transition-state theory on r2SCAN-D4//ωB97M-V run on the gas-phase reaction InI3 + HF → InFI2 + HI (remark: not checked against measurements; the saddle lies below the separated products; the barrier from the reactants' complex may be much higher) finished: log10 of the pseudo-first-order rate coefficient (s⁻¹) at 200 °C under 100 Pa of the co-reactant = -0.7, log10 of the pseudo-first-order rate coefficient (s⁻¹) at 300 °C under 100 Pa of the co-reactant = 0.5, log10 of the pseudo-first-order rate coefficient (s⁻¹) at 400 °C under 100 Pa of the co-reactant = 1.0
transition-state theory on CCSD(T)//PBE0-D3(BJ) run on the gas-phase reaction NbBr5 + NH3 → NbBr4(NH2) + HBr (remark: not checked against measurements; the barrier from the reactants' complex may be much higher) finished: log10 of the pseudo-first-order rate coefficient (s⁻¹) at 200 °C under 100 Pa of the co-reactant = -1.5, log10 of the pseudo-first-order rate coefficient (s⁻¹) at 300 °C under 100 Pa of the co-reactant = -0.8, log10 of the pseudo-first-order rate coefficient (s⁻¹) at 400 °C under 100 Pa of the co-reactant = -0.4
transition-state theory on ωB97M(2)//PBE0-D3(BJ) run on gas-phase reaction Ni(dmamp)2 + HF → NiF(dmamp) + Hdmamp, dmamp: 1-dimethylamino-2-methyl-2-propoxo (remark: not checked against measurements; the saddle lies below the separated products; far from the other functionals; a ground state's spin is unsure; the reactants first form a complex; the products need a change of spin; the barrier from the reactants' complex may be much higher) finished: log10 of the pseudo-first-order rate coefficient (s⁻¹) at 200 °C under 100 Pa of the co-reactant = -0.5, log10 of the pseudo-first-order rate coefficient (s⁻¹) at 300 °C under 100 Pa of the co-reactant = 1.6, log10 of the pseudo-first-order rate coefficient (s⁻¹) at 400 °C under 100 Pa of the co-reactant = 1.8
transition-state theory on r2SCAN-D4//PBE0-D3(BJ) run on the gas-phase reaction SiH(NMe2)3 + HF → SiF(NMe2)3 + H2 (remark: not checked against measurements; the barrier from the reactants' complex may be much higher) finished: log10 of the pseudo-first-order rate coefficient (s⁻¹) at 200 °C under 100 Pa of the co-reactant = -7.4, log10 of the pseudo-first-order rate coefficient (s⁻¹) at 300 °C under 100 Pa of the co-reactant = -5.7, log10 of the pseudo-first-order rate coefficient (s⁻¹) at 400 °C under 100 Pa of the co-reactant = -4.4
transition-state theory on CCSD(T)//PBE0-D3(BJ) run on gas-phase reaction Ru(EtCp)Et(CO)2 + NH3 → RuEt(NH2)(CO)2 + EtCpH (remark: not checked against measurements; the saddle lies below the separated products; the barrier from the reactants' complex may be much higher) finished: log10 of the pseudo-first-order rate coefficient (s⁻¹) at 200 °C under 100 Pa of the co-reactant = -16.0, log10 of the pseudo-first-order rate coefficient (s⁻¹) at 300 °C under 100 Pa of the co-reactant = -12.9, log10 of the pseudo-first-order rate coefficient (s⁻¹) at 400 °C under 100 Pa of the co-reactant = -10.7
transition-state theory on r2SCAN-D4//PBE0-D3(BJ) run on gas-phase reaction PBr3 + H2O → PBr2(OH) + HBr (remark: not checked against measurements; the barrier from the reactants' complex may be much higher) finished: log10 of the pseudo-first-order rate coefficient (s⁻¹) at 200 °C under 100 Pa of the co-reactant = -14.5, log10 of the pseudo-first-order rate coefficient (s⁻¹) at 300 °C under 100 Pa of the co-reactant = -11.5, log10 of the pseudo-first-order rate coefficient (s⁻¹) at 400 °C under 100 Pa of the co-reactant = -9.4
transition-state theory on PBE0-D3(BJ) run on the gas-phase reaction Cr(Me-amd)3 + H2O → Cr(OH)(Me-amd)2 + HMe-amd, Me-amd: N,N'-dimethylacetamidinato (remark: not checked against measurements; the saddle lies below the separated products; a lower saddle may have been missed; the barrier from the reactants' complex may be much higher) finished: log10 of the pseudo-first-order rate coefficient (s⁻¹) at 200 °C under 100 Pa of the co-reactant = -2.1, log10 of the pseudo-first-order rate coefficient (s⁻¹) at 300 °C under 100 Pa of the co-reactant = -1.5, log10 of the pseudo-first-order rate coefficient (s⁻¹) at 400 °C under 100 Pa of the co-reactant = -1.1
transition-state theory on PBE0-D3(BJ) run on gas-phase reaction Ga(iPr)3 + HF → Ga(iPr)2F + C3H8 (remark: not checked against measurements; the barrier from the reactants' complex may be much higher) finished: log10 of the pseudo-first-order rate coefficient (s⁻¹) at 200 °C under 100 Pa of the co-reactant = 2.2, log10 of the pseudo-first-order rate coefficient (s⁻¹) at 300 °C under 100 Pa of the co-reactant = 2.4, log10 of the pseudo-first-order rate coefficient (s⁻¹) at 400 °C under 100 Pa of the co-reactant = 2.5